Simulation summary

Ag4CuS2 (R-3m) / PET-OMat-S (machine-learned potential) / C11: 69.13 GPa / C12: 90.97 GPa / C13: 33.00 GPa / C33: 69.19 GPa / C44: 4.84 GPa
In₁₀Sn₄Bi (#87) / PET-MAD-S 1.6 (machine-learned potential) / C11: 38.40 GPa / C12: 34.98 GPa / C13: 41.18 GPa / C33: 55.37 GPa / C44: -6.44 GPa